amorphous InGaZnO4 (cooled at 270 K/ps), Ga atom (neighbours O at 1.77, 1.80, 1.87 and 1.88 Å; nearest metal In at 2.94 Å; 2.42 Å from the defect) at interstitial H (charge +1; as a hydroxyl; nearest metals Ga at 2.4 Å, Ga at 2.6 Å, In at 2.7 Å, In at 2.8 Å and Ga at 2.9 Å) by HSE06 ΔSCF on r2SCAN geometries (remark: not checked against measurements; a learned potential made the glass; without the cell's charged background, about 0.2 eV higher per unit of positive charge) => Ga 2p XPS binding energy shift vs. the mean over Ga atoms in the defect-free film 0.37 eV